lead molybdenum oxide PbMoO4 [I41/amd], at the lattice parameters of BaMoO4 by r2SCAN-L -> mh* (harmonic average over directions) 0.940 mₑ
Li2GeTe3 [P1] by HSE -> mh* (harmonic average over directions) 0.823 mₑ
Cd5ZnSSe5 [P3m1], -3% biaxial strain in (0001), no Poisson relaxation by GLLB-SC -> mh* (harmonic average over directions) 0.315 mₑ
magnesium cobalt gallium oxide MgCoGaO4 [Imma] by BEEF-vdW -> mh* (harmonic average over directions) 2.867 mₑ